Simulation summary

According to PBE, SrAsCl (Pnma, no. 62) has an E_form of -1.60 eV/atom.